Calculated properties

MgMnV(BO3)2 in Pnn2 by r2SCAN meta-GGA → energy advantage of parallel spin alignment over the best alternative arrangement -67 meV per magnetic atom
silver nickel vanadium oxide AgNiVO4 in Pnma, #62 by r2SCAN+U → energy advantage of parallel spin alignment over the best alternative arrangement -2.6 meV per magnetic atom
copper palladium oxide CuPd4O5 in C2/c, #15 by r2SCAN+U → energy advantage of parallel spin alignment over the best alternative arrangement -21 meV per magnetic atom
Cu3NiPd2O6 in Pmna by r2SCAN meta-GGA → energy advantage of parallel spin alignment over the best alternative arrangement -43 meV per magnetic atom
titanium oxide Ti2O3 in Pbcn, #60 by r2SCAN+U → energy advantage of parallel spin alignment over the best alternative arrangement -12 meV per magnetic atom
Zr2TiO3 in P-62m by r2SCAN+U → energy advantage of parallel spin alignment over the best alternative arrangement -86 meV per magnetic atom
intermetallic MnPd7 in P-6m2, #187 by r2SCAN meta-GGA → energy advantage of parallel spin alignment over the best alternative arrangement 42 meV per magnetic atom
Mn2V3F10 in C2/m by r2SCAN+U → energy advantage of parallel spin alignment over the best alternative arrangement -4 meV per magnetic atom
TiCuGdLaO6 in P2_1, #4 by r2SCAN+U (remark: the magnetic order is undecided) → energy advantage of parallel spin alignment over the best alternative arrangement -59 meV per magnetic atom
cobalt rhodium oxide CoRh2O4 in Fd-3m, #227 by r2SCAN+U → energy advantage of parallel spin alignment over the best alternative arrangement -6.2 meV per magnetic atom